{"formula": "SnMoS4", "sg": "P-6m2", "xc": "r2SCAN+D3(BJ)", "computed band gap E_g [eV]": 0.2}
{"formula": "Mg14AlSb", "sg": "P-6m2", "case": "-1.2% biaxial strain in the (10-10) plane", "xc": "BLYP", "remark": "doubtful", "strain energy [meV/atom]": 1.077}
{"formula": "NbMoN2", "sg": "P-3m1", "xc": "GGA-PBEsol", "K_0 [GPa]": 355}
{"formula": "MnPtGeSi", "sg": "P21", "xc": "GGA-PBE", "cell volume per atom [A^3/atom]": 14}